Task: estimate the WC result for the barium rhodium tin germanide BaRhSnGe2 (I4mm) (remark: doubtful: it includes the strain energy of another functional's geometry).
Answer: formation energy -0.64 eV atom⁻¹

Task: estimate the r2SCAN meta-GGA result for the K-Pb-Sn-Bi compound K2PbSnBi2 (P3m1).
Answer: formation energy -0.36 eV atom⁻¹

Q: What does r2SCAN meta-GGA give for the Zr-Rh-Au-Zn compound ZrRhAuZn (I-4m2)?
A: The formation energy is -0.61 eV atom⁻¹.

Q: What does DFT (PBEsol) give for the lutetium palladium germanide LuPd2Ge2 (I4/mmm)?
A: The formation energy is -0.76 eV atom⁻¹.